Simulation summary

When an N vacancy (charge +1; 4.0 Å into the amorphous Si3N4 from the interface at the N face (000-1) of Al0.25Ga0.75N; nearest its centre are Si at 1.3 Å, N at 2.1 Å and Si at 2.2 Å) in a stack of Si3N4 on the polar faces of Al0.25Ga0.75N is calculated with PBEsol on HSE06 geometries (remark: atoms' shifts narrowly missed their lab check; one small model of the interface), the initial-state Si 2p binding-energy shift caused by the defect (one atom 1.3 Å from the defect's centre) is 1.02 eV, the initial-state N 1s binding-energy shift caused by the defect (one atom 2.1 Å from the defect's centre) is 2.09 eV, the initial-state Si 2p binding-energy shift caused by the defect (one atom 2.2 Å from the defect's centre) is 0.26 eV, the initial-state N 1s binding-energy shift caused by the defect (one atom 2.3 Å from the defect's centre) is 1.05 eV, the initial-state Si 2p binding-energy shift caused by the defect (one atom 2.4 Å from the defect's centre) is 0.53 eV and the initial-state N 1s binding-energy shift caused by the defect (one atom 2.6 Å from the defect's centre) is 0.46 eV.
We ran PBEsol on HSE06 geometries on a Si vacancy (charge 0; 9.3 Å into the Si from the interface; nearest its centre are Si at 2.0 Å, Si at 2.1 Å and Si at 2.1 Å) in a stack of Si3N4 on Si(001) (remark: atoms' shifts narrowly missed their lab check; one small model of the interface) and found that its initial-state Si 2p binding-energy shift caused by the defect (one atom 2.0 Å from the defect's centre) is 0.54 eV, its initial-state Si 2p binding-energy shift caused by the defect (mean over 3 atoms 2.1 Å from the defect's centre) is 0.39 eV, its initial-state Si 2p binding-energy shift caused by the defect (one atom 3.5 Å from the defect's centre) is 0.24 eV, its initial-state Si 2p binding-energy shift caused by the defect (mean over 3 atoms 3.6 Å from the defect's centre) is 0.22 eV, its initial-state Si 2p binding-energy shift caused by the defect (mean over 4 atoms 3.8 Å from the defect's centre) is -0.07 eV and its initial-state Si 2p binding-energy shift caused by the defect (mean over 4 atoms 3.9 Å from the defect's centre) is -0.10 eV.